DFT results

According to PBE, rhombohedral Zr₂PTe₂ (R-3m) has an E_f of -1.14 eV/atom.
According to r2SCAN+rVV10, monoclinic NbO₂ (P2₁/c) (spin polarization neglected) has an E_f of -2.79 eV/atom. Measurements on NbO2 (I41/a) find a formation enthalpy of -796.2 kJ/mol (298 K).
According to r2SCAN, rhombohedral NiCo₂SbO₆ (R3) has a volumetric mass density of 6.44 g/cm3, a decomposition energy ΔEd (compound minus competing phases) of 66 meV per atom and an atomization energy per atom of 4.71 eV/atom.
At the G0W0 with the Bethe-Salpeter equation (from r2SCAN) level, B2 CsCl shows a calculated Eg^opt (G0W0+BSE) of 7.59 eV, a G0W0-BSE energy of the first direct exciton of 7.59 eV and a calculated exciton binding energy Eb accounted for in the optical band gap of 0.81 eV. As measured, it has a band gap of 8.3 eV.
According to PBE, monoclinic K₂TeI₆ has an E_f of -0.76 eV/atom.
At the r2SCAN level, Ce2Cr2Mn6Al9 (R-3m) shows a cell volume per atom of 16.6 Å³/atom.
According to r2SCAN+rVV10, tetragonal Ca₂Y₂Sb₂O (I4/mmm) has a volumetric mass density of 5.12 g/cm3, a decomposition energy ΔEd (compound minus competing phases) of 126 meV per atom, an atomization energy per atom of 4.79 eV/atom and a Fermi-level density of states of 0.49 per eV per atom.
According to r2SCAN, tetragonal Na₂Be₂AsP (P4mm) has a cell volume per atom of 16.4 Å³/atom.
According to PBE, orthorhombic Ta₂Cr₃Al₁₅ (Fmmm) has a maximum magnetic moment on an individual atom of 1.73 μ_B, a saturation magnetisation μ_0M_s of 0.00 T, a modulus of the electron spin polarization P(EF) of 0.0 % and a magnetic energy difference ΔE = E_other − EFM (lowest-energy other order) of -38 meV per magnetic atom.
At the r2SCAN+rVV10 level, cubic NaLi₂Bi (Fm-3m) shows a cell volume per atom of 20.7 Å³/atom.
According to r2SCAN, orthorhombic Pd₃Bi₂ (Pmmn) has a K0 of 110 GPa.
According to HSEsol, tetragonal Li₂BeCl₄ (I-42m) has a cell volume per atom of 21.3 Å³/atom.
At the PBE level, Sc2BeB5 (R-3m) shows a cell volume per atom of 9.2 Å³/atom.
At the r2SCANh level, BaHgO2 (P6322) shows a calculated energy gap of 3.64 eV.
According to HSE06, Ag2PdCl5 (P-1) has a calculated energy gap of 0.75 eV.
At the r2SCAN level, CaGdMg2Au4 (P4/mmm) shows an E_f of -0.72 eV/atom.
According to r2SCAN, V3Sn (Pm-3n) has an E_f of -0.15 eV/atom. When V3Sn (Pm-3n) is measured, the formation enthalpy is -66.9 kJ/mol (cubic, 298 K).
According to r2SCAN+U, monoclinic Li₂FeSiO₄ (P2₁) has a maximum magnetic moment on an individual atom of 3.30 μ_B, a saturation magnetisation μ_0M_s of 0.00 T and a magnetic energy difference ΔE = E_other − EFM (lowest-energy other order) of -10 meV per magnetic atom.
At the PBE level, tetragonal VO(SO₄) (P4/n) shows an E_f of -1.69 eV/atom. As measured, VO(SO4) (phase not stated) has a formation enthalpy of -1309 kJ/mol, or -1.938 eV/atom (298 K).
At the PBE level, rhombohedral AgMnF₄ (R-3) shows a volumetric mass density of 4.28 g/cm3, a decomposition energy ΔEd (compound minus competing phases) of 39 meV per atom and an atomization energy per atom of 3.78 eV/atom.
At the r2SCAN+D4 level, monoclinic As₂Te₁₁Cl₄ (C2) shows a cell volume per atom of 34.2 Å³/atom.
According to PBE, tetragonal MgAgGe (P4/nmm) has a shear modulus G of 19 GPa and a Young's modulus of elasticity of 52 GPa.
According to PBE, tetragonal CsHg₄Cl₅ (I4/mmm) has a cell volume per atom of 32.4 Å³/atom.
At the r2SCAN+rVV10 level, monoclinic In₂ThBr₆ (C2/c) shows an E_f of -1.43 eV/atom.
According to PBE, rhombohedral LiMnAlF₆ (R3) has a cell volume per atom of 11.6 Å³/atom.
According to G0W0 with spin-orbit coupling, monoclinic Rb₂I₃Br₃ (P2₁/m) has a calculated energy gap of 3.56 eV.
According to HSEsol, tetragonal RbTlSe₂ (I4/mcm) has a cell volume per atom of 30.3 Å³/atom.
At the r2SCAN+rVV10 level, HgCdSe2 (Pna21) shows a volumetric mass density of 6.81 g/cm3, a decomposition energy ΔEd (compound minus competing phases) of 19 meV per atom and an atomization energy per atom of 2.34 eV/atom.
According to PBE+U, monoclinic CoMnO(AsO₄) (C2/c) has an E_f of -1.62 eV/atom.
At the G0W0@r2SCAN, before the exciton level, BaMgS2 (Cmcm) shows a calculated fundamental gap from G0W0 without electron–hole interaction of 4.07 eV.
According to r2SCAN, tetragonal Zr₂CN (P4/mmm) (spin polarization neglected) has a volumetric mass density of 6.89 g/cm3, an atomization energy per atom of 7.47 eV/atom and a Fermi-level density of states of 0.24 per eV per atom.
According to r2SCAN, orthorhombic SrCaMnSb₂ (Pna2₁) has a magnetic energy difference ΔE = E_other − EFM (lowest-energy other order) of -95 meV per magnetic atom.